DFT results

formula, space group, system, theory, remark, result, experimental value
CaLaZnIn, F-43m, -, vdW-DF3-opt1, -, density of states N(E) averaged over approximately EF ± 0.2 eV 0.535 states/eV per atom; average band velocity magnitude at EF 4.377 10⁵ m/s, -
Nb6WAl, Pm-3, "Cd substituting for Al, 1 in 4", DFT (r2SCAN), -, substitution energy E_sub 1.52 eV, -
Cd₃Hg₂Se₂Te₃, Cm, "(010)-oriented surface, 6.7 Å thick", DFT (r2SCAN), -, "theoretical direct gap Eg,dir 1.425 eV", -
LaLu₃Co₂Sn₅, Cm, -, DFT-PBEsol, -, atomic volume 22.4 A^3/atom, -
KLaFe₂O₆, P4/mmm, "neutral point defect K(La), 40-atom supercell, elemental reference states", DFT (r2SCAN), doubtful, formation energy 7.94 eV, -
4H-ZnS, P6₃mc, "point defect Ge(Zn) (site 2 of 2), on 1 of 16 sublattice sites", B3PW91, -, theoretical maximum bandgap in the neighbourhood of the Fermi energy 2.214 eV; theoretical energy of the lowest unoccupied state relative to the highest occupied state 2.214 eV, "undoped ZnS (4H, P63mc): band gap 3.85 eV"
AuCu₂In₄, C2/m, -, DFT (r2SCAN), -, closest atom–atom distance 2.608 Å, -
PdNi₃B₂, Fmm2, "(110)-oriented surface, 5.6 Å thick", vdW-DF, "doubtful: the cells may differ in a second way, such as a distortion that only some of them made, so their differences needn't come from the stated change", density of states N(E) averaged over approximately EF ± 0.2 eV 0.667 states/eV per atom, -
ZrSnS₄, Pmn2₁, -, r²SCAN+rVV10, -, reciprocal of the direction-averaged inverse hole effective mass 0.723 mₑ, -
PbO₂, Pnma, "point defect H(O) (4-fold site), on 1 of 16 sublattice sites", HISS+SOC, -, density of states N(E) averaged over approximately EF ± 0.4 eV 0.058 states/eV per atom, -
RuRh₅Al₆, Immm, "(001)-oriented surface, 6.3 Å thick", hybrid DFT (HSE06), doubtful, density of states N(E) averaged over approximately EF ± 0.2 eV 0.240 states/eV per atom, -
YPtAuIn, F-43m, -, MVS, -, density of states N(E) averaged over approximately EF ± 0.4 eV 0.459 states/eV per atom, -